{"compound": "aqueous conversion of [Ni(C4H5NO4)(H2O)3] (octahedral, triplet, ligand bound by 1 amine N and 2 carboxyl O) to [Ni(C4H5NO4)(H2O)4] (octahedral, triplet, ligand bound by 1 amine N and 1 carboxyl O)", "system": "balanced by liquid water; ligand, in any protonation state: iminodiacetate", "method": "ωB97M-V/SMD//B3LYP-D4 with no outer waters", "remark": "not checked against measurements", "ΔG°(25 °C) [kJ mol⁻¹]": 36.8}
{"compound": "the aqueous conversion of [Zn(C4H4O6)(OH)(H2O)3]⁻ (distorted trigonal bipyramidal, singlet, ligand bound by 1 carboxyl O, protonated at alcohol O ×2) to [Zn(C4H4O6)(OH)(H2O)2]⁻ (trigonal bipyramidal, singlet, ligand bound by 1 alcohol OH and 1 carboxyl O, protonated at alcohol O and coordinated alcohol O)", "system": "balanced by liquid water; ligand, in any protonation state: L-tartrate", "method": "LC-ωPBE-D3(BJ)/SMD//B3LYP-D4 with no outer waters", "remark": "not checked against measurements", "ΔG°(25 °C) [kJ mol⁻¹]": -14.3}